Calculated properties

Ba4Rh2AuZn [P-6m2] by PBEsol+DMFT => largest long-lived d-shell local moment in the paramagnetic state 0.090 μB, instantaneous d-shell moment (maximum over sites) 1.000 μB, quasiparticle mass renormalization 1.042